Calculated properties

Within G0W0 with spin-orbit coupling, Sc3GaAs4 [P-43m] is found to have a calculated band-gap energy of 1.58 eV.

Within r2SCAN+rVV10, the neutral Pt vacancy in Pd2PtBi2Sb [P6_3/mmc] is found to have a vacancy-induced change in total magnetic moment of 0.00 Bohr magnetons.

Within DFT-r2SCAN, EuHfS3 [Pnma] is found to have a D_calc of 6.28 g/cc, a ΔE vs. competing phases of -17 meV atom⁻¹ and an atomisation energy per atom of 5.57 eV atom⁻¹.

Within r2SCAN+rVV10, La5Ni3Ga2Si3BrF [R3m] is found to have a mean atomic volume of 21.9 A^3/atom.

Within DFT-r2SCAN, a SrRhGe3(110) slab [Cmmm] is found to have an E_surf of 0.88 J/m2.

La4Pd2ThTe8 [C2] was studied in r2SCAN+rVV10, where its modulus of rigidity (G) equals 26 GPa and its E equals 68 GPa.

Within SCAN, Cu4Al4TeS7 [Pm] is found to have an E_f of -0.83 eV atom⁻¹.

a Ti3TeS4(0001) slab [R-3m] (slab: large) was studied in RPBE, where its RPBE-calculated oxygen adsorption energy ΔE_O* equals 2.15 eV, its RPBE Ead(OOH) equals 4.88 eV and its RPBE adsorption energy of O relative to that of OOH equals -2.73 eV.

CrHf2N4 [Fd-3m] was studied in DFT-r2SCAN, where its modulus of rigidity (G) equals 124 GPa and its E equals 315 GPa.

Rb5Gd2Sc3O10 [P2/c] was studied in DFT-HSE06, where its calculated band-gap energy equals 4.79 eV.

Pr5Th3N8 [R-3m] was studied in DFT-r2SCAN, where its D_calc equals 8.94 g/cc, its ΔE vs. competing phases equals 2 meV atom⁻¹ and its N(EF) equals 0.27 per eV per atom.

Within DFT-r2SCAN, Be2GaGeSiN5 [Cmc2_1] is found to have a D_calc of 4.63 g/cc, a ΔE vs. competing phases of 53 meV atom⁻¹ and an atomisation energy per atom of 5.24 eV atom⁻¹.

Within DFT-r2SCAN, Mo2S7 [P3m1] is found to have an ion-clamped dielectric constant (r²SCAN) of 9.50.

Within G0W0@r2SCAN (with r2SCAN's spin-orbit coupling added), Sr10Sb2Te7 [I-4m2] is found to have a calculated direct bandgap Eg,dir (G0W0 with SOC) of 1.46 eV and a calculated G₀W₀+SOC gap difference Eg(direct) − Eg(fundamental) of 0.00 eV.

Within r2SCAN+U, a CuMg4O5(10-4) slab [C2] is found to have an E_surf of 1.11 J/m2.

Within DFT-PBEsol, LaHf2N3 [P-3m1] is found to have a D_calc of 11.38 g/cc, a ΔE vs. competing phases of -19 meV atom⁻¹ and a N(EF) of 0.27 per eV per atom.

Within r2SCAN+D4, Ra6HgAs2 [C2/m] is found to have a D_calc of 5.57 g/cc.

Within DFT-r2SCAN, TiNiRh2 [P4_2/mmc] is found to have a mean atomic volume of 13.1 A^3/atom.

a Ge23WN32(10-11) slab [R-3m] was studied in DFT-r2SCAN, where its E_surf equals 1.52 J/m2.

Within DFT-r2SCAN, Y3AlC3 [Pnma] is found to have a mean atomic volume of 15.7 A^3/atom.

Within r2SCAN+rVV10, Cs5BiHfO3 [P2_1/m] is found to have a modulus of rigidity (G) of 12 GPa and an E of 31 GPa.

Within r2SCAN+rVV10, Ba2Mg2RuO2 [I4/mmm] is found to have a modulus of rigidity (G) of 30 GPa and an E of 79 GPa.

Within DFT-r2SCAN, a NaSrInO3(10-1) slab [C2/m] is found to have an E_surf of 0.68 J/m2.

TaNb2O7F [Pmmn] was studied in DFT-r2SCAN, where its bulk elastic modulus equals 147 GPa.

UTaC2 [P63/mmc] was studied in DFT-r2SCAN, where its mean atomic volume equals 12.9 A^3/atom.

Within r2SCAN+rVV10, KPt2 [P6/mmm] (remark: the magnetic order is undecided) is found to have a magnetization M of 0.00 μB per atom.

a Mg2Cu3Be(210) slab [P4_332] was studied in DFT-r2SCAN, where its vacuum work function equals 4.01 eV.

Co18Au20Ge3 [P3] was studied in DFT-r2SCAN, where its mean atomic volume equals 14.5 A^3/atom.

Pb3TiO6 [Cmc21] was studied in r2SCAN+rVV10, where its E_f equals -1.76 eV atom⁻¹.

Within DFT-r2SCAN, a Zr2IrPtAuHg(011) slab [Amm2] is found to have an E_surf of 1.57 J/m2.

Within r2SCAN+U, Mg9Ni6Ga4O21 [P-1] is found to have a modulus of rigidity (G) of 110 GPa and an E of 272 GPa.

When BaMgSi (P4/nmm) is measured, the density is 3.81 g/cm³ (anti-PbFCl type, directly measured density). BaMgSi [P4/nmm] was studied in DFT-PBEsol, where its D_calc equals 3.85 g/cc and its N(EF) equals 0.11 per eV per atom.